[transition-state theory on rev-vdW-DF2//r²SCAN+rVV10] TiN (100), bare, reaction [C4H7O]* + Ru(PhEt)(Et-chd) → [C4H7O]Ru(PhEt)* + Et-chd (Ru(PhEt)(Et-chd) = (1-ethyl-1,4-cyclohexadiene)(ethylbenzene)ruthenium) at a full inhibitor layer of butanal (bound by butanal → C4H7O* + ½ H2; 5.6 per nm²), 1.78 nm² slab cell, gas phase at 10 Pa (remark: not checked against measurements; from a constrained structure, not a true saddle; its electronic state is in doubt; with estimated vibrations): k_B T² d ln k/dT for the reaction from the adsorbed state at 250 °C = 5.32 eV, log10 of the first-order rate constant for reaction of the adsorbed species, in s⁻¹, at 250 °C = -37.4
[r²SCAN+rVV10] As2Se3 glass, reaction As-Se + H2O → As-OH + H-Se of one molecule with one As-Se bond, product structure from scission of a representative 2.5 Å bond in a 88° As–Se–As bridge, target As originally bound to 3 Se, departing Se to 2 As (remark: a learned potential made the glass; the attacked bond doesn't fully break): Bader charge on As at the site of attack = 1.04 e, Bader charge q(Se) of the leaving atom = -0.14 e, Bader charge of the molecule-derived O = -1.20 e, QTAIM charge of the transferred H atom = 0.00 e
[r²SCAN+rVV10] wurtzite-structure GaN containing 8.33 at.% zinc and 8.33 at.% tin relative to total cations, stress-free, Ga40Zn4Sn4N48 SQS supercell, one configuration (remark: not checked against measurements): clamped static relative permittivity perpendicular to the c axis = 10.18, static dielectric constant parallel to c at constant strain, ε_∥^S = 11.53
[RPBE] Ta-terminated rock-salt TaN(111) / MnP-type NiSi(010) junction, bottom-up sequence, lattice matching 10:3 (surface cells), largest strain 1.7%, in-plane rotation of close-packed rows 7° per successive crystal (remark: the same calculation in r2SCAN missed its lab check; an idealized interface; a lower structure may exist): work of adhesion per unit area for NiSi atop TaN = 3.61 J m-2